First-principles data

a bilayer of GaSe-type Ga2SSe (Se-Ga-Ga-S from the bottom) on ZrS2 in AbC BccB stacking (site letters run upward, cations lowercase and anions uppercase, layers constrained to equal in-plane lattice constants) was studied in optB86b-vdW (remark: not checked against measurements), where its VBM energy with the top-side vacuum level set to zero equals -6.238 eV and its E_CBM − E_vac (top side) equals -5.626 eV. Within r²SCAN+rVV10, an NbOI2-type monolayer of TaOF2 (relaxed from a polar start) (remark: not checked against measurements; it has no polar well; another form is lower than the polar one) is found to have an absolute S-point VBM position (referenced to the vacuum above) of -5.947 eV and a CBM energy at the Γ point referenced to the top-surface vacuum level of -5.325 eV. Within optB86b-vdW, a bilayer of GaSe-type GaInS2 (S-Ga-In-S from the bottom) on HfSe2 in AbC AbbA stacking (site letters run upward, cations lowercase and anions uppercase, layers constrained to equal in-plane lattice constants) (remark: not checked against measurements) is found to have a VBM energy with the top-side vacuum level set to zero of -5.973 eV and an E_CBM − E_vac (top side) of -5.504 eV. monolayer WSe2 on a polar monolayer of CuBiP2Se6 (2×2 on 1×1 cells, the polar layer strained to fit, the polar layer's dipole towards WSe2, which lies on its side with the Cu) was studied in r²SCAN+rVV10 (remark: not checked against measurements), where its valence band maximum relative to the vacuum above, at K in the supercell's folded zone equals -5.348 eV, its VBM weight on layer 1 from the bottom equals 0.00 %, its VBM weight on layer 2 from the bottom equals 100 %, its E_CBM − E_vac (top-side vacuum, Γ of the supercell BZ) equals -4.010 eV, its CBM weight on layer 1 from the bottom equals 96 % and its CBM weight on layer 2 from the bottom equals 4 %. Within rev-vdW-DF2 with spin-orbit coupling, an antiparallel bilayer of H-WTe2 on HfS2 in AbC BaB stacking (site letters run upward, cations lowercase and anions uppercase, layers constrained to equal in-plane lattice constants) (remark: not checked against measurements; rough, as the gap is nearly or fully closed) is found to have an absolute K-point VBM position (referenced to the vacuum above) of -4.668 eV, a VBM weight on layer 1 from the bottom of 1 %, a VBM weight on layer 2 from the bottom of 99 %, a M-valley conduction band edge Ec relative to the vacuum level on the upper side of -4.904 eV, a CBM weight on layer 1 from the bottom of 99 % and a CBM weight on layer 2 from the bottom of 1 %. an SnS-type monolayer of SnTe (at +2% strain along the zigzag axis with the other axis held, relaxed from a polar start) was studied in PBEsol with spin-orbit coupling (remark: not checked against measurements; it has no polar well), where its VBM energy at 0.80 of the way from Γ to Y, with the vacuum level above the slab set to zero equals -4.004 eV and its conduction band minimum relative to the vacuum above (at 0.80 of the way from Γ to X) equals -3.654 eV. the Ga2O3 analogue of monolayer α-In2Se3 (relaxed from a polar starting structure with the fourfold-coordinated metal at the bottom and the sixfold-coordinated one on top) was studied in r²SCAN (remark: not checked against measurements), where its VBM energy with the top-side vacuum level set to zero equals -8.928 eV and its E_CBM − E_vac (top side) equals -6.999 eV. a bilayer of α-In2Se3-type Al2Se3 (fourfold side up) on α-In2Se3-type Al2Se3 (fourfold side down) in AbBcA BcAaB stacking (sites lettered from the bottom, anions in capitals) was studied in rev-vdW-DF2 (remark: not checked against measurements), where its VBM energy with the top-side vacuum level set to zero equals -4.863 eV and its E_CBM − E_vac (top side) equals -3.286 eV. Within LDA, a vdW heterojunction of 1L CdCl2 on 1L HfSe2 with antiparallel AbC-AcB stacking order (site letters run upward, cations lowercase and anions uppercase, layers constrained to equal in-plane lattice constants) (remark: not checked against measurements) is found to have a VBM energy with the top-side vacuum level set to zero of -5.548 eV and an E_CBM − E_vac (top side) of -5.166 eV. a bilayer of BiTeI (Te-Bi-I from the bottom) on BiTeI (I-Bi-Te from the bottom) in AcB CaB stacking (stacking listed bottom to top, anions in uppercase) was studied in HSE06 on r²SCAN+rVV10 geometries (remark: not checked against measurements), where its valence-band maximum (VBM) at Γ vs. vacuum above the slab equals -6.009 eV, its VBM weight on layer 1 from the bottom equals 50 %, its VBM weight on layer 2 from the bottom equals 50 %, its CBM energy at the Γ point referenced to the top-surface vacuum level equals -4.338 eV, its CBM weight on layer 1 from the bottom equals 57 % and its CBM weight on layer 2 from the bottom equals 43 %. Within rev-vdW-DF2 with spin-orbit coupling, an antiparallel bilayer of GaSe-type AlS in AbbA BaaB stacking (stacking listed bottom to top, anions in uppercase) (remark: not checked against measurements) is found to have a VBM energy at 0.27 of the way from Γ to K, with the vacuum level above the slab set to zero of -6.213 eV, a VBM weight on layer 1 from the bottom of 50 %, a VBM weight on layer 2 from the bottom of 50 %, a M-valley conduction band edge Ec relative to the vacuum level on the upper side of -4.420 eV, a CBM weight on layer 1 from the bottom of 50 % and a CBM weight on layer 2 from the bottom of 50 %. a bilayer of GaSe-type GaInS2 (S-Ga-In-S from the bottom) on ZrS2 in AbC BccB stacking (site letters run upward, cations lowercase and anions uppercase, layers constrained to equal in-plane lattice constants) was studied in rev-vdW-DF2 (remark: not checked against measurements), where its VBM energy with the top-side vacuum level set to zero equals -6.703 eV and its E_CBM − E_vac (top side) equals -5.794 eV. a van der Waals heterobilayer of ZnBr2 (CdI2 structure) on ZrS2, antiparallel, in AbC BaC stacking (site letters run upward, cations lowercase and anions uppercase, layers constrained to equal in-plane lattice constants) was studied in LDA (remark: not checked against measurements), where its VBM energy with the top-side vacuum level set to zero equals -6.446 eV and its E_CBM − E_vac (top side) equals -5.452 eV. the Ga2Te3 analogue of monolayer α-In2Se3 (relaxed from a polar starting structure with the fourfold-coordinated metal at the bottom and the sixfold-coordinated one on top) was studied in PBEsol (remark: not checked against measurements; the polar form is unstable; another form is lower than the polar one), where its VBM energy with the top-side vacuum level set to zero equals -5.097 eV and its E_CBM − E_vac (top side) equals -4.947 eV. Within r²SCAN+rVV10, a bilayer of GaSe-type GaInS2 (S-Ga-In-S from the bottom) on PtSe2 in AbC BccB stacking (site letters run upward, cations lowercase and anions uppercase, layers constrained to equal in-plane lattice constants) (remark: not checked against measurements) is found to have a VBM energy at 0.21 of the way from Γ to K, with the vacuum level above the slab set to zero of -6.263 eV, a VBM weight on layer 1 from the bottom of 73 %, a VBM weight on layer 2 from the bottom of 27 %, a conduction band edge position Ec relative to the upper vacuum level, at 0.48 of the way from the zone center to M of -4.742 eV, a CBM weight on layer 1 from the bottom of 96 % and a CBM weight on layer 2 from the bottom of 4 %. Within rev-vdW-DF2, a bilayer of boron phosphide on MoSSe (Se-Mo-S from the bottom) in AbA Bc stacking (sites lettered from the bottom, anions in capitals, strained to a common lattice) (remark: not checked against measurements) is found to have a VBM energy with the top-side vacuum level set to zero of -5.341 eV and an E_CBM − E_vac (top side) of -4.510 eV. Ga2SeTe2 quintuple layer of α-In2Se3 type (Te-Ga-Se-Ga-Te from the top) (relaxed from a polar starting structure with the fourfold-coordinated metal at the bottom and the sixfold-coordinated one on top) was studied in LDA (remark: not checked against measurements; another form is lower than the polar one), where its VBM energy with the top-side vacuum level set to zero equals -5.514 eV and its E_CBM − E_vac (top side) equals -5.014 eV. Within optB86b-vdW, a bilayer of HfSSe (S-Hf-Se from the bottom) in AbC AbC stacking (sites lettered from the bottom, anions in capitals) (remark: not checked against measurements) is found to have a VBM energy with the top-side vacuum level set to zero of -5.844 eV and an E_CBM − E_vac (top side) of -5.212 eV.